With the study of a defect (r²SCAN, against HSE06's band edges), we obtain for a hydrogen interstitial in scheelite-type barium tungsten oxide a ΔHf of the defect at EF = E_VBM + Eg/2 in its most favorable growth limit of 1.22 eV.

Experimentally, Zn3N2 (cubic, Ia-3) has a density of 6.222 g/cm³. With DFT-r2SCAN, we obtain for trizinc dinitride (Zn3N2) (R-3m) a volumetric mass density of 5.75 g/cc, an energy above the convex hull of competing phases of -19 meV per atom and a cohesion energy of 2.82 eV atom⁻¹.